Calculated properties

hexagonal Hf5ZrN6 (P-6m2, no. 187)
functional: PET-MAD-S 1.6 (machine-learned potential)
atomic volume: 11.6 A^3/atom

tetragonal RuCuAl4 (P4/mmm, no. 123), (110)-plane biaxial strain: -0.75%
functional: DFT (PBE)
average DOS within approximately ±0.2 eV of the Fermi level: 0.342 states/eV per atom
strain energy per atom: 1.128 meV per atom
mean in-plane stress σ_∥ (positive = tensile): -1.435 GPa